DFT results

When Ca$_2$YC$_6$ in I4/mmm is calculated with GGA-PBEsol, the K$_0$ is 81 GPa.
We ran r²SCAN on InGaAl2Bi3As in Pmm2 and found that its K$_0$ is 47 GPa.
We ran r²SCAN on MnCoZn$_2$ in Immm and found that its K$_0$ is 118 GPa.
When NbHfBa2O6 in Fm-3m is calculated with r²SCAN+rVV10, the K$_0$ is 182 GPa.
We ran r²SCAN+rVV10 on Ba3LaZr2Ti2N8 in Cm and found that its K$_0$ is 125 GPa.
When Pr23Os7Tl4 in P63mc is calculated with GGA-PBEsol, the K$_0$ is 61 GPa.
When Zn$_2$GeSe$_4$ in I-42m is calculated with r²SCAN, the K$_0$ is 41 GPa.
When La$_6$Ga$_{24}$Sb$_{29}$ in P-3m1 is calculated with GGA-PBEsol, the K$_0$ is 51 GPa.
We ran r²SCAN on Si$_4$P$_4$SeS in Cm and found that its K$_0$ is 49 GPa.
When caesium auride (CsAu) in P6$_3$/mmc is calculated with r²SCAN+rVV10, the K$_0$ is 23 GPa.
We ran r²SCAN on La$_2$W$_2$O$_9$ in I2$_1$3 and found that its K$_0$ is 130 GPa.
When CoGa$_2$ in Fm-3m is calculated with r²SCAN, the K$_0$ is 124 GPa.
We ran r²SCAN+rVV10 on ordered In$_2$Te$_{3.5}$Se$_{1.5}$ in Pm and found that its K$_0$ is 23 GPa.
We ran r²SCAN on Re3Ru2OsB9 in P3m1 and found that its K$_0$ is 346 GPa.
We ran r²SCAN on La$_2$NiCu$_3$Si$_4$ in P-4m2 and found that its K$_0$ is 118 GPa.
We ran r²SCAN+U on NaNi$_3$O$_6$ in C2/m and found that its K$_0$ is 75 GPa.